Simulation summary

Compound & Symmetry & Case & Functional & Remark & Result & measured \\
\hline
Ca$_{3}$Cd & Pm$\bar{3}$m, No. 221 & - & hybrid DFT (HSE06) & - & frequency of the lowest Γ-point optical mode (negative values denote imaginary frequencies) 64.94 1/cm & - \\
Ga$_{4}$NP$_{2}$As & Cm, No. 8 & +2.4% biaxial strain in the (001) plane & DFT (PBEsol) & - & frequency of the lowest Γ-point optical mode (negative values denote imaginary frequencies) 74.58 1/cm & - \\
Ru$_{3}$Zn & I4/mmm, No. 139 & - & PET-OMat-S (machine-learned potential) & - & frequency of the lowest Γ-point optical mode (negative values denote imaginary frequencies) 97.57 1/cm & - \\
Nb3B4 & Immm & - & PET-OMAD-S (machine-learned potential) & - & frequency of the lowest Γ-point optical mode (negative values denote imaginary frequencies) 177.1 1/cm & - \\
TeN$_{2}$ & Fd$\bar{3}$m, No. 227 & - & DFT (r2SCAN) & - & frequency of the lowest Γ-point optical mode (negative values denote imaginary frequencies) -252.1 1/cm & - \\
WV2B6 & P6/mmm & - & PET-OMAD-S (machine-learned potential) & - & frequency of the lowest Γ-point optical mode (negative values denote imaginary frequencies) 161.0 1/cm & - \\
CaS$_{2}$ & I4/mcm, No. 140 & - & PET-OMat-S (machine-learned potential) & - & frequency of the lowest Γ-point optical mode (negative values denote imaginary frequencies) 103.2 1/cm & - \\
CdI2-type HfS$_{2}$ & - & - & r2SCAN+D3(BJ) & - & frequency of the lowest Γ-point optical mode (negative values denote imaginary frequencies) 157.9 1/cm; κ$_{l}$,avg (300 K) 14.07 W/(m K); lattice contribution to the thermal conductivity normal to the c axis at 300 K 19.75 W/(m K); lattice thermal conductivity (κ$_{xx}$ + κ$_{yy}$ + κ$_{zz}$)/3 at 300 K with one isotope per element 14.18 W/(m K) & - \\
YCdCu & I4mm, No. 107 & - & PET-OMAD-S (machine-learned potential) & - & frequency of the lowest Γ-point optical mode (negative values denote imaginary frequencies) 116.0 1/cm & - \\
CaBiS$_{2}$Br & C2/m, No. 12 & +3% biaxial strain in the (010) plane, other dimensions held & DFT (PBEsol) & - & frequency of the lowest Γ-point optical mode (negative values denote imaginary frequencies) 29.18 1/cm; relative permittivity ε$_{r}$ (electronic contribution, averaged over directions) 6.106; static refractive index n(0) averaged over directions 2.471 & - \\
Ga$_{4}$AlN$_{4}$Sb & R3m, No. 160 & - & DFT (PBEsol) & - & frequency of the lowest Γ-point optical mode (negative values denote imaginary frequencies) 29.01 1/cm & - \\
LaYO$_{2}$ & R$\bar{3}$m, No. 166 & at 3 GPa & DFT (r2SCAN) & - & frequency of the lowest Γ-point optical mode (negative values denote imaginary frequencies) 96.01 1/cm & - \\
Mo$_{3}$WO$_{12}$ & P1, No. 1 & +3% biaxial strain in the (001) plane, other dimensions held & DFT (PBEsol) & - & frequency of the lowest Γ-point optical mode (negative values denote imaginary frequencies) 49.93 1/cm; relative permittivity ε$_{r}$ (electronic contribution, averaged over directions) 5.595; static refractive index n(0) averaged over directions 2.365 & - \\
Mo$_{2}$CuAl & P4/mmm, No. 123 & - & PET-OMat-S (machine-learned potential) & - & frequency of the lowest Γ-point optical mode (negative values denote imaginary frequencies) 116.9 1/cm & - \\
Co$_{3}$PtN & Pm$\bar{3}$m, No. 221 & -1% biaxial strain in the (001) plane & DFT (PBEsol) & - & frequency of the lowest Γ-point optical mode (negative values denote imaginary frequencies) 96.68 1/cm & - \\
Hg5SSeTe3 & R3m & - & PET-MAD-S 1.6 (machine-learned potential) & - & frequency of the lowest Γ-point optical mode (negative values denote imaginary frequencies) 12.52 1/cm & - \\
GaAl$_{3}$P$_{2}$Sb$_{2}$ & R3m, No. 160 & - & DFT (r2SCAN) & doubtful: differences from other cells or methods may come from unequal k-meshes, smearings or other settings & frequency of the lowest Γ-point optical mode (negative values denote imaginary frequencies) 46.35 1/cm & - \\
akimotoite (MgSiO3) & R-3 & +3% uniaxial strain along [0001] & DFT (PBEsol) & - & frequency of the lowest Γ-point optical mode (negative values denote imaginary frequencies) 259.6 1/cm; κ$_{l}$,avg (300 K) 19.31 W/(m K); lattice contribution to the thermal conductivity normal to the c axis at 300 K 22.08 W/(m K); κ$_{ph}$ ∥ c at 300 K 13.78 W/(m K); lattice thermal conductivity (κ$_{xx}$ + κ$_{yy}$ + κ$_{zz}$)/3 at 300 K with one isotope per element 19.62 W/(m K) & unstrained MgSiO3 (enstatite, Pbca): thermal conductivity 4.34 W/(m K) (293 K) \\
BaSr2In & I4/mmm & - & DFT (r2SCAN) & - & frequency of the lowest Γ-point optical mode (negative values denote imaginary frequencies) 45.62 1/cm & - \\
ScIn$_{2}$AlN$_{4}$ & I$\bar{4}$, No. 82 & - & DFT (LDA) & - & frequency of the lowest Γ-point optical mode (negative values denote imaginary frequencies) 139.5 1/cm & - \\
Au$_{3}$Sn$_{6}$BiSb$_{2}$ & C2/m, No. 12 & -0.75% uniaxial strain along [001] & PET-OMat-S (machine-learned potential) & - & frequency of the lowest Γ-point optical mode (negative values denote imaginary frequencies) 44.42 1/cm & - \\
Si$_{2}$CN$_{4}$ & Aea2, No. 41 & - & DFT (PBEsol) & - & frequency of the lowest Γ-point optical mode (negative values denote imaginary frequencies) 94.51 1/cm; relative permittivity ε$_{r}$ (electronic contribution, averaged over directions) 3.567; static refractive index n(0) averaged over directions 1.889 & - \\
GaAl$_{3}$Sb$_{3}$As & Pmm2, No. 25 & +1.5% biaxial strain in the (100) plane & DFT (PBEsol) & - & frequency of the lowest Γ-point optical mode (negative values denote imaginary frequencies) 58.41 1/cm & - \\
RhCu & I4$_{1}$/amd, No. 141 & - & DFT (PBEsol) & - & frequency of the lowest Γ-point optical mode (negative values denote imaginary frequencies) 163.9 1/cm; ρ$_{ab}$ (phonon-limited, 300 K) 18.54 μΩ cm; phonon-induced electrical resistivity in the c direction at 300 K 32.20 μΩ cm; electron-phonon coupling constant λ 0.306; electronic mean free path at T = 300 K 5.103 nm & - \\